Calculated properties

Formula; Space group; Case; Theory; Remark; Result
Ge (germanium); Fd-3m, cubic; Ge primary knock-on atom (PKA), bonded to 4 Ge, 144-atom cell at 0 K, kicked along [-1 0.19 0], 47° from pointing at a bonded neighbour, on a line that passes 1.5 Å from the Ge atom 4.5 Å ahead, one trajectory after a recoil of 20.6 eV; r²SCAN molecular dynamics; -; "kinetic energy of the struck atom (at 58.25 fs) 5.87 eV; kinetic energy of the struck atom (at 89.33 fs) 0.34 eV; kinetic energy of the struck atom (at 131.09 fs) 0.07 eV; kinetic energy of the struck atom (at 200.33 fs) 0.59 eV; kinetic energy of the struck atom (at 301.17 fs) 0.46 eV; kinetic energy of the struck atom (at 446.43 fs) 0.03 eV"
Si (silicon); Fd-3m, cubic; Si primary knock-on atom (PKA), bonded to 4 Si, 144-atom cell at 0 K, kicked along [-0.49 -1 -0.87], 56° from pointing at a bonded neighbour, on a line that passes 1.4 Å from the Si atom 3.6 Å ahead, one trajectory after a recoil of 18.8 eV; r²SCAN molecular dynamics; -; "kinetic energy of the struck atom (at 3.99 fs) 17.80 eV; kinetic energy of the struck atom (at 5 fs) 17.36 eV; kinetic energy of the struck atom (at 8.14 fs) 15.98 eV; kinetic energy of the struck atom (at 11.4 fs) 14.88 eV; kinetic energy of the struck atom (at 17.07 fs) 13.46 eV; kinetic energy of the struck atom (at 24.42 fs) 10.44 eV"
AlN (aluminum nitride); P63mc, hexagonal; N primary knock-on atom (PKA), wurtzite structure, bonded to 4 Al, 192-atom cell at 0 K, kicked along [-0.37 1 -0.63 0.32], 20° from pointing at a bonded neighbour, on a line that passes 0.7 Å from the Al atom 1.8 Å ahead, one trajectory after a recoil of 39.1 eV; r²SCAN molecular dynamics; -; "kinetic energy of the struck atom (at 26.28 fs) 0.90 eV; kinetic energy of the struck atom (at 38.49 fs) 0.17 eV; kinetic energy of the struck atom (at 58.23 fs) 0.28 eV; kinetic energy of the struck atom (at 88.74 fs) 0.50 eV; kinetic energy of the struck atom (at 129.55 fs) 0.20 eV; kinetic energy of the struck atom (at 196.36 fs) 0.51 eV"
HfO2 (hafnium oxide); -; O primary knock-on atom (PKA), monoclinic baddeleyite structure, axes a < b < c, β = 99°, bonded to 3 Hf, 192-atom cell at 0 K, kicked about 3° off the line of one of its bonds, towards that neighbour, 3° from pointing at a bonded neighbour, 68° from the c axis, on a line that passes 0.1 Å from the Hf atom 2.0 Å ahead, one trajectory after a recoil of 35.7 eV; r²SCAN molecular dynamics; the pseudopotentials are a few % off in the closest collision; "kinetic energy of the struck atom (at 27.55 fs) 4.23 eV; kinetic energy of the struck atom (at 42.14 fs) 1.45 eV; kinetic energy of the struck atom (at 62.55 fs) 0.26 eV; kinetic energy of the struck atom (at 94.24 fs) 1.36 eV; kinetic energy of the struck atom (at 139.67 fs) 0.21 eV; kinetic energy of the struck atom (at 210.29 fs) 0.01 eV"
MoS2 (molybdenum disulfide); -; Mo primary knock-on atom (PKA), 2H polytype, bonded to 6 S, 150-atom cell at 0 K, at r2SCAN+rVV10's lattice, kicked about 3° off the line of one of its bonds, towards that neighbour, 3° from pointing at a bonded neighbour, 130° from the c axis, on a line that passes 0.1 Å from the S atom 2.4 Å ahead, one trajectory after a recoil of 17.2 eV; r²SCAN molecular dynamics; -; "kinetic energy of the struck atom (at 6.91 fs) 14.89 eV; kinetic energy of the struck atom (at 8.96 fs) 13.26 eV; kinetic energy of the struck atom (at 13.52 fs) 8.59 eV; kinetic energy of the struck atom (at 20.47 fs) 3.29 eV; kinetic energy of the struck atom (at 30.4 fs) 1.50 eV; kinetic energy of the struck atom (at 46.26 fs) 1.03 eV"
GaAs (gallium arsenide); F-43m, cubic; As primary knock-on atom (PKA), bonded to 4 Ga, 144-atom cell at 0 K, kicked about 3° off [110], 33° from pointing at a bonded neighbour, on a line that passes 0.2 Å from the As atom 4.0 Å ahead, one trajectory after a recoil of 27.1 eV; r²SCAN molecular dynamics; -; "kinetic energy of the struck atom (at 61.53 fs) 5.83 eV; kinetic energy of the struck atom (at 90.04 fs) 3.87 eV; kinetic energy of the struck atom (at 133.11 fs) 1.16 eV; kinetic energy of the struck atom (at 200.15 fs) 0.24 eV; kinetic energy of the struck atom (at 305.67 fs) 0.14 eV; kinetic energy of the struck atom (at 455.54 fs) 0.46 eV"
C; Fd-3m; recoiling C atom, bonded to 4 C, 184-atom cell at 0 K, kicked along [-0.04 -0.73 1], 35° from pointing at a bonded neighbour, on a line that passes 0.4 Å from the C atom 2.5 Å ahead, one trajectory after a recoil of 27.1 eV; r²SCAN molecular dynamics; -; "kinetic energy of the struck atom (at 2.16 fs) 22.36 eV; kinetic energy of the struck atom (at 3.25 fs) 17.32 eV; kinetic energy of the struck atom (at 5.04 fs) 11.53 eV; kinetic energy of the struck atom (at 7.22 fs) 8.52 eV; kinetic energy of the struck atom (at 10.78 fs) 3.36 eV; kinetic energy of the struck atom (at 15.83 fs) 0.77 eV"
Si2N2O (disilicon dinitride oxide); -; O primary knock-on atom (PKA), sinoite structure, axes c < b < a, bonded to 2 Si, 200-atom cell at 0 K, kicked about 3° off the line of one of its bonds, away from that neighbour, 29° from pointing at a bonded neighbour, 99° from the c axis, on a line that passes 0.5 Å from the N atom 2.7 Å ahead, one trajectory after a recoil of 20.6 eV; r²SCAN molecular dynamics; -; "kinetic energy of the struck atom (at 28.94 fs) 2.45 eV; kinetic energy of the struck atom (at 41.24 fs) 0.97 eV; kinetic energy of the struck atom (at 62.98 fs) 0.27 eV; kinetic energy of the struck atom (at 94.5 fs) 0.41 eV; kinetic energy of the struck atom (at 140.48 fs) 0.29 eV; kinetic energy of the struck atom (at 210.88 fs) 0.03 eV"
SiGe; F-43m, cubic; Si primary knock-on atom (PKA), bonded to 4 Ge, 144-atom cell at 0 K, kicked along [0.34 0.92 -1], 49° from pointing at a bonded neighbour, on a line that passes 1.0 Å from the Si atom 3.8 Å ahead, one trajectory after a recoil of 10.9 eV; r²SCAN molecular dynamics; -; "kinetic energy of the struck atom (at 37.45 fs) 3.77 eV; kinetic energy of the struck atom (at 55.83 fs) 1.52 eV; kinetic energy of the struck atom (at 82.5 fs) 0.47 eV; kinetic energy of the struck atom (at 122.25 fs) 0.44 eV; kinetic energy of the struck atom (at 186.83 fs) 0.02 eV; kinetic energy of the struck atom (at 276.26 fs) 0.03 eV"
Si3N4; -; recoiling N atom, β-Si3N4 structure, off the threefold axes, bonded to 3 Si, 182-atom cell at 0 K, kicked along [-0.5 1 -0.5 -0.02], 62° from pointing at a bonded neighbour, on a line that passes 0.0 Å from the N atom 4.8 Å ahead, one trajectory after a recoil of 29.7 eV; r²SCAN molecular dynamics; -; "kinetic energy of the struck atom (at 25.64 fs) 1.46 eV; kinetic energy of the struck atom (at 39.35 fs) 0.44 eV; kinetic energy of the struck atom (at 60.17 fs) 1.03 eV; kinetic energy of the struck atom (at 86.56 fs) 0.56 eV; kinetic energy of the struck atom (at 131.6 fs) 0.32 eV; kinetic energy of the struck atom (at 196.33 fs) 0.03 eV"